{"formula": "NH2 adsorbed on H-terminated Si(111), with one H on each top Si atom", "case": "intact molecule, surface coverage 0.87 nm^-2", "xc": "r2SCAN+rVV10", "remark": "at best metastable, as a reacted form is lower in r2SCAN+rVV10; a bond of the surface opens", "vacuum level shift on adsorption [eV]": -0.19, "magnitude of the adsorbate's Hirshfeld spin moment [μB]": 0.03}